Q: What does HSE give for a vacancy of Al in theta-Al2O3 (space group C2/m) (charge -1, spin 1, on the Al site with 4 O at a mean 1.77 Å, about C2h symmetry, nucleus: Al with 4 O at 1.73 to 1.80 Å, 3.2 Å from the atom with the most spin, mean of 2 alike) (remark: the sign means little, as η is near 1)?
A: The quadrupole coupling eQVzz/h of ²⁷Al is -5.26 MHz and the field-gradient asymmetry η is 0.95.

Q: What does r2SCAN on HSE06 geometries give for the H-C pair (Hᵢ–C_N) in aluminum nitride (AlN) (charge -1, spin 1/2, about Cs symmetry, nucleus: Al with 4 N at 1.90 to 1.93 Å and 1 H at 2.10 Å, 2.1 Å from the atom with the most spin, mean of 2 alike) (remark: this charge is never the stable one)?
A: The quadrupole coupling eQVzz/h of ²⁷Al is 2.55 MHz and the net spin on the atom (in its Voronoi cell) is 0.015 electrons.